Formula & Case & Theory & Remark & Result \\
\hline
an O vacancy near the interface of amorphous HfO2 on amorphous SiO2 & 1.2 Å into the amorphous HfO2 from interface 1 & r2SCAN & one site in one model; a nearby site is lower; a lower state of another sort isn't counted; a lower structure may be missing; the same calculation in HSE06 missed its lab check & defect level (+2/0) above E$_V$ of a-HfO$_2$ 3.01 eV \\
hydrogen interstitial near the heterointerface of an amorphous HfO$_2$ film on amorphous Al$_2$O$_3$ & 1.9 Å inside a-Al$_2$O$_3$ from interface 2, coordinated by 1 O (q = +1) or 2 Hf (q = -1) & HISS & one site in one model; its depth differs with its charge; the same calculation in HSE06 missed its lab check & defect level (+1/-1) above E$_V$ of a-HfO$_2$ 4.02 eV \\